Cs2SnPbSe6 (space group P1) was studied in r2SCAN meta-GGA, where its average volume per atom equals 36.8 Å3/atom. Within r2SCAN meta-GGA, Ga3Al3N5P (space group Pmm2) (-1% uniaxial strain along [010]) is found to have a reflectance R at λ = 589 nm of 17.48 %, an index of refraction at 589 nm of 2.433, a 589 nm extinction coefficient of 0.090, an index of refraction at 193 nm of 2.705 and a 193 nm extinction coefficient of 1.754. BaScLiTe₃ (space group P2₁/m, no. 11) was studied in DFT (PBEsol), where its average volume per atom equals 30.3 Å3/atom. Within r2SCAN meta-GGA, Co₈NiIr (space group P3m1, no. 156) is found to have a D(E) averaged from about 0.2 eV below to about 0.2 eV above EF of 0.725 states/eV per atom, a spin polarisation of the electronic states near the Fermi level of -51.18 % and a highest spin magnetic moment among all atomic sites of 1.894 μ_B. Within DFT-LDA, Sr₂AsI (space group R3̄m, no. 166) is found to have a hole effective mass mh* harmonically averaged over directions of 0.561 m₀. LiBrI₆ (space group R3̄m, no. 166) was studied in DFT (PBEsol), where its K0 equals 16 GPa. Within DFT (PBEsol), V₂MoTiN₄ (space group P6̄m2, no. 187) is found to have an average volume per atom of 9.1 Å3/atom. Fe₃GaN (space group Cmcm, no. 63) was studied in HSE12s (remark: doubtful: it relaxed to a cell whose proportions differ from the given one's by over 8%), where its calculated band gap equals 0.00 eV. Cr₃Au₅ (space group Cmmm, no. 65) (at 4 GPa) was studied in PBEsol+DMFT (remark: not the ground state), where its largest local d moment surviving at long times in the paramagnet equals 4.383 μ_B and its largest instantaneous d-electron local moment equals 4.460 μ_B. Within DFT (PBEsol), Zn₂Hg₂STe₃ (space group P3m1, no. 156) is found to have an elastic stiffness c44 of 13.72 GPa, a Hill-averaged Poisson ratio of 0.343, a longitudinal wave speed cL in a polycrystal of 3.241 km/s, a polycrystalline shear wave velocity of 1.585 km/s and a Debye temperature from elastic constants of 172.9 K. Sc₃Co₂Ga (space group P4/mmm, no. 123) (AFM, alternating (100) planes) was studied in DFT (PBEsol), where its average volume per atom equals 15.8 Å3/atom. ordered CrS₁.₅Se₀.₅ (space group P3m1, no. 156) was studied in r2SCAN+D3(BJ), where its lattice parameter along the a axis equals 3.074 Å, its c lattice constant equals 12.37 Å, its density equals 4.580 g cm⁻³ and its mean nearest-neighbour distance equals 2.301 Å. Within HISS, Sc₃Au₂Cu (space group P3̄m1, no. 164) is found to have an average volume per atom of 18.9 Å3/atom. TiRu2Si (space group Fm-3m) (+1% uniaxial strain along [110], other dimensions held) was studied in r2SCAN meta-GGA, where its mean nearest-neighbour distance equals 2.583 Å, its shortest Ru–neighbor distance in the first coordination shell equals 2.582 Å and its longest Ru–neighbour distance in the first coordination sphere equals 2.602 Å. ordered Hf₀.₅Zr₀.₅Fe₂ (space group F4̄3m, no. 216) was studied in optB88-vdW, where its D(E) averaged from about 0.2 eV below to about 0.2 eV above EF equals 0.733 states/eV per atom, its spin polarisation of the electronic states near the Fermi level equals -6.12 % and its highest spin magnetic moment among all atomic sites equals 1.850 μ_B. Nb₂Co₃NiSi₄ (space group P4̄m2, no. 115) was studied in PET-OMat-S (machine-learned potential), where its formation energy per atom equals -0.56 eV/atom.